Simulation summary

crystal	case	functional	remark	mean optical permittivity
vacancy-compensated Al-doped HfO2 (monoclinic, P21/c) with 12.5% Al on cation sites and 3.12% vacancies on O sites	σ = 0, single SQS configuration, Hf28Al4O62	DFT (r2SCAN)	not checked against measurements	4.40
tetragonal (P42/nmc) HfO2 with Al on 3.12% of the cation sites and V on 3.12% of the cation sites	stress-free, one quasi-random Hf30AlVO64 cell	DFT-LDA	not checked against measurements; the tetragonal cell is distorted, and is tetragonal only on average	5.23
P42/nmc tetragonal ZrO2, Gd on 6.25% of cation sites, compensating O vacancies on 1.56% of O sites	polar-phase (001) in-plane lattice, ε_∥ = -1%, this phase in its lowest-energy epitaxial orientation, single quasirandom Zr30Gd2O63 supercell	DFT (r2SCAN)	not checked against measurements	5.01
P42/nmc tetragonal HfO2, In on 6.25% of cation sites, compensating O vacancies on 1.56% of O sites	polar-phase (111) in-plane lattice, ε_∥ = -2%, this phase in its lowest-energy epitaxial orientation, single quasirandom Hf30In2O63 supercell	DFT (PBEsol)	not checked against measurements; the tetragonal cell is distorted, and is tetragonal only on average	4.97
cation-codoped polar orthorhombic ZrO2 containing Zn (3.12% of cation sites) and Mo (3.12% of cation sites)	σ = 0, single SQS configuration, Zr30ZnMoO64	DFT (r2SCAN)	not checked against measurements	5.14
tetragonal (P42/nmc) ZrO2 doped with La on 6.25% of the cation sites, with compensating vacancies on 1.56% and uncompensated vacancies on 1.56% of the O sites	σ = 0, single SQS configuration, Zr30La2O62	DFT (PBEsol)	not checked against measurements	5.77
La,Ce-codoped t-Hf0.5Zr0.5O2 (P42/nmc) with 12.5% La and 6.25% Ce on the cation sublattice and 3.12% of O sites vacant for charge compensation	σ = 0, single SQS configuration, Hf13Zr13La4Ce2O62	hybrid DFT (HSE06)	not checked against measurements; the tetragonal cell is distorted, and is tetragonal only on average	4.57
polar orthorhombic (Pca21) Hf0.5Zr0.5O2 with Ce on 25% of the cation sites	σ = 0, single SQS configuration, Hf12Zr12Ce8O64	DFT-LDA	not checked against measurements; the polar phase is strongly distorted	5.97
tetragonal HfO2:Ce (P42/nmc, Ce at 3.12% of cations)	σ = 0, single SQS configuration, Hf31CeO64	r2SCAN+rVV10	not checked against measurements	4.84
polar orthorhombic (Pca21) Hf0.5Zr0.5O2 with La on 18.8% of the cation sites and compensating vacancies on 4.69% of the O sites	stress-free, one quasi-random Hf13Zr13La6O61 cell	DFT (PBEsol)	not checked against measurements	5.18
polar orthorhombic (Pca21) ZrO2 with Al on 12.5% of the cation sites and Nb on 12.5% of the cation sites	stress-free, one quasi-random Zr24Al4Nb4O64 cell	DFT-LDA	not checked against measurements	5.50
polar orthorhombic (Pca21) Hf0.5Zr0.5O2 with Sn on 12.5% of the cation sites	σ = 0, single SQS configuration, Hf14Zr14Sn4O64	hybrid DFT (HSE06)	not checked against measurements	4.49
P21/c monoclinic phase of ZrO2 with Sc dopants on 9.38% of cation sites and V co-dopants on 9.38%	σ = 0, single SQS configuration, Zr26Sc3V3O64	DFT (r2SCAN)	not checked against measurements	5.08
polar Pca2₁ phase of HfO2 with 6.25 cat.% Lu and compensating vacancies on 1.56% of O sites	σ = 0, single SQS configuration, Hf30Lu2O63	DFT (r2SCAN)	not checked against measurements	4.65
tetragonal (P42/nmc) Hf0.5Zr0.5O2 with Ba on 9.38% of the cation sites and compensating vacancies on 4.69% of the O sites	stress-free, one quasi-random Zr15Hf14Ba3O61 cell	DFT (r2SCAN)	not checked against measurements; the tetragonal cell is distorted, and is tetragonal only on average	4.75
cation-codoped polar orthorhombic ZrO2 containing Al (6.25% of cation sites) and Ta (6.25% of cation sites)	σ = 0, single SQS configuration, Zr28Al2Ta2O64	DFT-LDA	not checked against measurements	5.45
polar orthorhombic (Pca21) Hf0.5Zr0.5O2 with Ti on 9.38% of the cation sites	σ = 0, single SQS configuration, Zr15Hf14Ti3O64	r2SCAN+rVV10	not checked against measurements	5.07
cation–anion codoped Pca2₁ ZrO2 (Y on 6.25% of cation sites, F on 3.12% of anion sites)	σ = 0, single SQS configuration, Zr30Y2O62F2	hybrid DFT (HSE06)	not checked against measurements	4.57
Hf0.5Zr0.5O2, tetragonal, S.G. P42/nmc, cation sites 3.12% Y and 3.12% Ta	σ = 0, single SQS configuration, Hf15Zr15YTaO64	DFT-LDA	not checked against measurements	5.40
polar orthorhombic (Pca21) HfO2 with Ti on 25% of the cation sites	stress-free, one quasi-random Hf24Ti8O64 cell	r2SCAN+rVV10	not checked against measurements	5.29
P42/nmc tetragonal HfO2, Mg on 6.25% of cation sites, compensating O vacancies on 3.12% of O sites	polar-phase (111) in-plane lattice, ε_∥ = 0%, this phase in its lowest-energy epitaxial orientation, single quasirandom Hf30Mg2O62 supercell	DFT (r2SCAN)	not checked against measurements; the tetragonal cell is distorted, and is tetragonal only on average	4.59
tetragonal (P42/nmc) ZrO2 with Y on 12.5% of the cation sites and compensating vacancies on 3.12% of the O sites	clamped to the polar phase's (001) plane at +2% biaxial strain, in its own lowest orientation, one quasi-random Zr28Y4O62 cell	r2SCAN+rVV10	not checked against measurements; the tetragonal cell is distorted, and is tetragonal only on average	4.82
vacancy-compensated Sc-doped Hf0.5Zr0.5O2 (monoclinic, P21/c) with 18.8% Sc on cation sites and 4.69% vacancies on O sites	σ = 0, single SQS configuration, Hf13Zr13Sc6O61	DFT (PBEsol)	not checked against measurements	4.98
m-HfO2 (space group P21/c) with substitutional Gd at 12.5% and Ti at 6.25% of cation sites plus charge-compensating vacancies at 3.12% of O sites	σ = 0, single SQS configuration, Hf26Gd4Ti2O62	DFT-LDA	not checked against measurements	4.99
vacancy-compensated Dy-doped Hf0.5Zr0.5O2 (monoclinic, P21/c) with 18.8% Dy on cation sites and 4.69% vacancies on O sites	σ = 0, single SQS configuration, Hf13Zr13Dy6O61	hybrid DFT (HSE06)	not checked against measurements	4.21
monoclinic (P21/c) ZrO2 with Tm on 18.8% of the cation sites and compensating vacancies on 4.69% of the O sites	stress-free, one quasi-random Zr26Tm6O61 cell	DFT (r2SCAN)	not checked against measurements; the monoclinic phase is strongly distorted	4.62
monoclinic (P21/c) HfO2 with Fe on 12.5% of the cation sites and compensating vacancies on 3.12% of the O sites	stress-free, one quasi-random Hf28Fe4O62 cell	r2SCAN+rVV10	not checked against measurements	4.73
P21/c monoclinic phase of HfO2 with La dopants on 3.12% of cation sites and Nb co-dopants on 3.12%	σ = 0, single SQS configuration, Hf30LaNbO64	DFT-LDA	not checked against measurements	5.06
monoclinic (P21/c) ZrO2 with Gd on 6.25% of the cation sites, Ga on 6.25% of the cation sites and compensating vacancies on 3.12% of the O sites	stress-free, one quasi-random Zr28Gd2Ga2O62 cell	hybrid DFT (HSE06)	not checked against measurements	4.38
cation-codoped polar orthorhombic Hf0.5Zr0.5O2 containing Ge (6.25% of cation sites) and Ti (6.25% of cation sites)	σ = 0, single SQS configuration, Hf14Zr14Ge2Ti2O64	DFT (PBEsol)	not checked against measurements	5.42
P42/nmc tetragonal Hf0.5Zr0.5O2, Ca on 3.12% of cation sites, compensating O vacancies on 1.56% of O sites	polar-phase (001) in-plane lattice, ε_∥ = -3%, this phase in its lowest-energy epitaxial orientation, single quasirandom Zr16Hf15CaO63 supercell	DFT-LDA	not checked against measurements	5.35
tetragonal (P42/nmc) Hf0.5Zr0.5O2 with Y on 6.25% of the cation sites and compensating vacancies on 1.56% of the O sites	clamped to the polar phase's (111) plane at -1% biaxial strain, in its own lowest orientation, one quasi-random Hf15Zr15Y2O63 cell	DFT-LDA	not checked against measurements	5.34